First-principles data

MnFeNi in I4mm, +0.75% biaxial strain in the (001) plane
functional: PBEsol
remark: doubtful
density of states within about 0.2 eV of the Fermi level: 1.398 states/eV per atom
spin polarisation near the Fermi level: 4.25 %
largest spin moment on one atom: 0.322 μB
energy relative to the unstrained cell: 26.79 meV/atom

In3NPAs in P3m1, no. 156
functional: PBE
density of states within about 0.2 eV of the Fermi level: 0.128 states/eV per atom

HgCdS2 in P4/mmm
functional: PBE
density of states within about 0.2 eV of the Fermi level: 0.253 states/eV per atom
mean Fermi velocity: 5.202 10⁵ m/s

YCrAsS in P4/nmm, no. 129, at the lattice parameters of LaCrAsS
functional: PBE
density of states within about 0.2 eV of the Fermi level: 0.252 states/eV per atom
largest spin moment on one atom: 3.029 μB

CuZnO2 in R-3m, no. 166, 12 GPa
functional: PBE+U
density of states within about 0.2 eV of the Fermi level: 0.487 states/eV per atom
mean Fermi velocity: 2.433 10⁵ m/s
spin polarisation near the Fermi level: -100 %
largest spin moment on one atom: 0.560 μB

CoNi2Al3 in P4/mmm, no. 123, shear strain of +6.75% between the [100] and [001] directions
functional: PBE+rVV10L
density of states within about 0.2 eV of the Fermi level: 0.500 states/eV per atom
energy relative to the unstrained cell: 21.93 meV/atom
shear stress: 8.710 GPa

Ag6ZnSn in Pmm2, no. 25, 10 GPa
functional: PBEsol+SOC
density of states within about 0.2 eV of the Fermi level: 0.314 states/eV per atom

copper(II) chloride in P4/mmm, no. 123
functional: PBE+D3(BJ)
remark: doubtful
density of states within about 0.2 eV of the Fermi level: 0.560 states/eV per atom